Within PET-OMat-S (machine-learned potential), the (11-20) surface plane of HgCd$_{2}$S$_{2}$Se [P3m1] (film thickness 6.3 Å) is found to have a surface energy γ of 0.28 J/m^2. The (010) surface of LaAu [Cmcm] (22.7 Å film) was studied in r2SCAN meta-GGA (remark: doubtful: it includes the strain energy of another functional's geometry), where its surface energy γ equals 0.76 J/m^2. Within SevenNet-0+D3(BJ) (machine-learned potential), the (0 1 0) surface plane of aluminium tantalate [Pbcn] (film thickness 11.3 Å) is found to have a surface energy γ of 1.46 J/m^2. Within DFT-LDA, the (1 0 0) surface plane of orthorhombic molybdenum digermanide (film thickness 9.5 Å) (remark: doubtful: it includes the strain energy of another functional's geometry) is found to have a surface energy γ of 2.17 J/m^2. The (1 0 0) surface plane of ordered In$_{0.75}$Ga$_{0.25}$Te [I-42m] (film thickness 8.3 Å) was studied in GGA-PBEsol, where its surface energy γ equals 0.20 J/m^2. The (1 1 0) surface plane of ordered Mg$_{0.5}$Zn$_{0.5}$O [P4/mmm] (film thickness 10.7 Å) was studied in vdW-DF-C09, where its surface energy γ equals 1.24 J/m^2. Within PW91, the (0 0 1) surface plane of B20 osmium monosilicide (film thickness 7.2 Å) (remark: doubtful: it includes the strain energy of another functional's geometry) is found to have a surface energy γ of 2.48 J/m^2. The (11-20) surface of Al2PSb [P3m1] (12.3 Å film) was studied in RPBE+D3 (remark: doubtful: it includes the strain energy of another functional's geometry), where its surface energy γ equals 0.58 J/m^2.